Simulation summary

ZnSe with 11% ZnTe, doped with 10^17 cm⁻³ As, grown at 800 °C with anion share 0.5
functional: VASP (PBEsol with hybrid band edges)
remark: in holes, at the solubility limit
log10 of the doping limit in cm⁻³: 12.35

GaAs doped to 10^18.3 cm⁻³ with zinc, grown at 550 °C in 10^−1 bar of hydrogen with the anion chemical potential a fraction 0.6 of the way from the anion-poor to the anion-rich limit, and subsequently annealed at 475 °C
functional: our DFT code (r²SCAN)
remark: in holes, at the solubility limit
log10 of the doping limit in cm⁻³: 20.34

Si, doped with 10^20.55 cm⁻³ Ga, grown at 1200 °C
functional: VASP (PBEsol)
remark: in holes, at the solubility limit
log10 of the doping limit in cm⁻³: 20.35

4H-SiC, doped with 10^19.3 cm⁻³ Al and 10^20 cm⁻³ Sn, grown at 2175 °C with anion share 1 and 10^−1 bar of hydrogen
functional: VASP (PBEsol with hybrid band edges)
remark: hydrogen from H2 or its compound with the anion, whichever gives it the lower chemical potential; in holes, at the solubility limit
log10 of the doping limit in cm⁻³: 18.05

Nb-doped MoSe2 (10^20.7 cm⁻³) grown at 900 °C with an anion share of 0.8
functional: VASP (PBEsol)
remark: in holes, at the solubility limit
log10 of the doping limit in cm⁻³: 21.02

P-doped CdTe (10^17.2 cm⁻³) grown at 1000 °C with an anion share of 0.1
functional: our DFT code (r²SCAN)
remark: in holes, at the solubility limit
log10 of the doping limit in cm⁻³: 20.01

Na-doped (10^18.9 cm⁻³) SnS alloyed with 50% SnSe and grown at 450 °C with an anion share of 1
functional: HSE (33% exact exchange) defect energies in mass action
remark: in holes, at the solubility limit
log10 of the doping limit in cm⁻³: 19.54

crystal of silicon grown at 1050 °C with indium impurities at a density of 10^18 cm⁻³
functional: our DFT code (r²SCAN)
remark: in holes, at the solubility limit
log10 of the doping limit in cm⁻³: 17.66

ZnTe with 1% CdTe, doped with 10^17.5 cm⁻³ As, grown at 950 °C with anion share 0.5
functional: our DFT code (r²SCAN)
remark: in holes, at the solubility limit
log10 of the doping limit in cm⁻³: 20.16

Mg-doped GaSb (10^17.9 cm⁻³) grown at 700 °C with an anion share of 0.5
functional: VASP (PBEsol with hybrid band edges)
remark: in holes, at the solubility limit
log10 of the doping limit in cm⁻³: 19.44

InAs, doped with 10^20.18 cm⁻³ Be, grown at 900 °C with anion share 0.6
functional: VASP (PBEsol)
remark: in holes, at the solubility limit
log10 of the doping limit in cm⁻³: 20.22

MoS2, doped with 10^19 cm⁻³ Nb, grown at 700 °C with anion share 0.1
functional: VASP (PBEsol with hybrid band edges)
remark: in holes, at the solubility limit
log10 of the doping limit in cm⁻³: 18.41

ZnTe (Sb doping 10^16.9/cm³, Cl doping 10^17/cm³, growth temp. 400°C, anion share 0.3)
functional: VASP (PBEsol with hybrid band edges)
remark: in holes, at the solubility limit
log10 of the doping limit in cm⁻³: 14.46

10^16.5 cm⁻³ Mg-doped CuGaS2 from growth at 925 °C, Cu share 1 and anion share 1
functional: our DFT code (r²SCAN)
remark: in holes, at the solubility limit
log10 of the doping limit in cm⁻³: 21.03

Ta-doped WSe2 (10^19.4 cm⁻³) grown at 1100 °C with an anion share of 0.6
functional: VASP (PBEsol with hybrid band edges)
remark: in holes, at the solubility limit
log10 of the doping limit in cm⁻³: 20.84

zinc-doped GaSb containing 40 mol% AlSb, with a dopant concentration of 10^18.9 cm⁻³, after growth in 10^−3 bar of hydrogen at 440 °C and anion share 0.5 followed by annealing at 350 °C
functional: HSE (33% exact exchange) defect energies in mass action
remark: in holes, at the solubility limit
log10 of the doping limit in cm⁻³: 19.97

Be-doped GaAs (10^20.46 cm⁻³) grown at 900 °C with an anion share of 0.72
functional: VASP (PBEsol)
remark: in holes, at the solubility limit
log10 of the doping limit in cm⁻³: 20.88

zinc-doped InAs containing 47 mol% GaAs, with a dopant concentration of 10^19.3 cm⁻³, after growth in 10^−1 bar of hydrogen at 800 °C and anion share 0.9 followed by annealing at 400 °C
functional: VASP (PBEsol with hybrid band edges)
remark: in holes, at the solubility limit
log10 of the doping limit in cm⁻³: 19.85

InP, doped with 10^17.05 cm⁻³ Zn, grown at 800 °C with anion share 0.7
functional: VASP (PBEsol with hybrid band edges)
remark: in holes, at the solubility limit
log10 of the doping limit in cm⁻³: 18.22

silicon–germanium containing 30% germanium and 10^18.65 aluminum atoms/cm³, annealed at 725 °C following growth at 900 °C in a hydrogen ambient of 10^−1.5 bar
functional: VASP (PBEsol with hybrid band edges)
remark: in holes, at the solubility limit
log10 of the doping limit in cm⁻³: 19.48

4H-SiC crystal grown in hydrogen (10^−1 bar, 1725 °C, anion share 0.9) with Al incorporated at 10^20.5 cm⁻³
functional: VASP (PBEsol)
remark: hydrogen from H2 or its compound with the anion, whichever gives it the lower chemical potential; in holes, at the solubility limit
log10 of the doping limit in cm⁻³: 19.90

Na-doped SnSe (10^18.92 cm⁻³) grown at 350 °C with an anion share of 1
functional: HSE (33% exact exchange) defect energies in mass action
remark: in holes, at the solubility limit
log10 of the doping limit in cm⁻³: 19.03

crystal of germanium grown at 550 °C with gallium impurities at a density of 10^20.29 cm⁻³
functional: our DFT code (r²SCAN)
remark: in holes, at the solubility limit
log10 of the doping limit in cm⁻³: 20.71

BAs doped with beryllium (10^19.6 cm⁻³) and sulfur (10^18.6 cm⁻³) and annealed at 700 °C following growth at 900 °C in 10^−1 bar of hydrogen with anion share 0.5
functional: our DFT code (r²SCAN)
remark: in holes, at the solubility limit; an upper limit
log10 of the doping limit in cm⁻³: 0.0000